According to transition-state theory on optB88-vdW//r2SCAN+rVV10 (no better than guessing on published processes), the initial uptake of HfCl4 after the inhibitor thiophene (100 Pa; a layer with a one-molecule gap in each cell wherever it stays) on clean W(110) vs. amorphous SiO₂ with 4.1 OH/nm² (precursor at 10 Pa) (remark: r2SCAN+rVV10 missed its lab check on sticking probabilities; first steps on ideal surfaces, not a film's selectivity; one patch of a glass that a learned potential made; the slab has a lower form; this approach missed its lab check on selectivity; uptake on W(110) may be too high) has a log10 of the uptake rate ratio of W(110) to SiO₂ at 150 °C of 0.0 and a log10 of the uptake rate ratio of W(110) to SiO₂ at 250 °C of 0.0.